When the InAs/In0.625Ga0.375As0.9375P0.0625 heterojunction, coherently strained to (110)-oriented InAs is calculated with HSE06 with spin–orbit coupling, the conduction-band edge of In0.625Ga0.375As0.9375P0.0625 above that of InAs is -0.067 eV, the valence-band edge of InAs above that of In0.625Ga0.375As0.9375P0.0625 is -0.092 eV, the calculated energy gap of InAs is 0.300 eV and the calculated energy gap of In0.625Ga0.375As0.9375P0.0625 is 0.141 eV. We ran HSE06 with spin–orbit coupling on the In0.125Ga0.875Sb/Al0.5625Ga0.4375Sb heterojunction, coherently strained to (110)-oriented Al0.5625Ga0.4375Sb and found that its conduction-band edge of Al0.5625Ga0.4375Sb above that of In0.125Ga0.875Sb is 0.502 eV, its valence-band edge of In0.125Ga0.875Sb above that of Al0.5625Ga0.4375Sb is 0.294 eV, its calculated energy gap of In0.125Ga0.875Sb is 0.440 eV and its calculated energy gap of Al0.5625Ga0.4375Sb is 1.235 eV. We ran HSE06 with spin–orbit coupling on the In0.5Ga0.5As0.3125P0.6875/ZnS0.375Se0.625 heterojunction, coherently strained to (110)-oriented Ge (remark: this method failed a lab check: barrier for electrons) and found that its conduction-band edge of ZnS0.375Se0.625 above that of In0.5Ga0.5As0.3125P0.6875 is 0.005 eV. When the SrSn0.5Ti0.5O3/LaGa0.5In0.5O3 heterojunction, coherently strained to (001)-oriented KTaO3 is calculated with a dielectric-dependent hybrid with spin–orbit coupling (remark: this method failed a lab check: barrier for electrons), the conduction-band edge of LaGa0.5In0.5O3 above that of SrSn0.5Ti0.5O3 is 0.447 eV.